First-principles data

Crystal & Symmetry & Functional & Remark & Mixing energy relative to GaSb and InSb in the F$\bar{4}$3m structure [meV atom⁻¹] \\
\hline
In$_3$GaSb$_4$ & #215 & HSEsol & doubtful: it includes the strain energy of another functional's geometry & 11.76 \\